When ReSSe in P-3m1, No. 164 is calculated with SCAN (remark: doubtful: it includes the strain energy of another functional's geometry), the E_f is -0.09 eV atom⁻¹.
When AlAs3In4Sb2 in R3m, No. 160 (biaxial ε∥ = +0.75%, (0001) plane) is calculated with r2SCAN, the wavenumber of the lowest-lying optical phonon at the Brillouin zone centre (negative if imaginary) is 29.13 cm⁻¹.
When BiNb2O8Sb in Cm, No. 8 is calculated with LDA, the electron band mass is 0.73 m0.
When BeCd3S2Se2 in R3m, No. 160 (biaxial ε∥ = +0.5%, (10-10) plane) is calculated with PBEsol, the volume is 23.6 Å³ per atom.
When LiYPdSi in F-43m is calculated with MS2, the E_f is -0.64 eV atom⁻¹.
We ran r2SCAN on Mg4Se3Te in Cm, No. 8 and found that its static dielectric constant κ is 7.0.
When MnCoNi4 in Pmm2 (at 10 GPa) is calculated with PBEsol+DMFT, the maximum PM-phase persistent d-shell moment is 3.147 μ_B and the maximum equal-time d-shell moment is 3.408 μ_B.
We ran SevenNet-l3i5 (machine-learned potential) on V4WZr in F-43m, No. 216 (under 6 GPa pressure) and found that its wavenumber of the lowest-lying optical phonon at the Brillouin zone centre (negative if imaginary) is 77.75 cm⁻¹.